DFT results

DFT-r2SCAN gives K8Y4Sb4Se15I [Cm, no. 8] a lattice parameter a of 14.73 Å, a unit-cell edge length b of 17.30 Å and a c lattice constant of 9.019 Å. DFT-PBEsol predicts that BaSr3Zn2 [C2/m] has a DOS near E_F (about ±0.4 eV) of 1.246 states/eV per atom. MS1 gives neutral interstitial F in Ba2F2BrI [P4mm, no. 99] (24-atom cell) a calculated maximum gap around the Fermi energy of 3.848 eV and a calculated highest occupied to lowest unoccupied eigenvalue gap of 0.000 eV. DFT-HSE06 predicts that PdNi5Te4Se4 [Imm2] (remark: doubtful: it includes the strain energy of another functional's geometry) has a formation energy referenced to the F-43m phases of PdNi5Se8 and PdNi5Te8 of 17.72 meV atom⁻¹.